Simulation summary

Within DFT-r2SCAN, SrIrCoSi2 in I-4m2 is found to have a resistivity times mean free path, ρλ (along c) of 15.90 10⁻¹⁶ Ω m².

Y3PdAg2 in P4/mmm was studied in DFT-r2SCAN, where its resistivity times mean free path, ρλ (along c) equals 12.40 10⁻¹⁶ Ω m².

Within DFT-r2SCAN, Y5Mg in P-6m2 (using the Ca5Mg cell parameters) is found to have a resistivity times mean free path, ρλ (along c) of 27.35 10⁻¹⁶ Ω m².

Within DFT-r2SCAN, CaMgGa3 in I-4m2 is found to have a resistivity times mean free path, ρλ (along c) of 32.81 10⁻¹⁶ Ω m².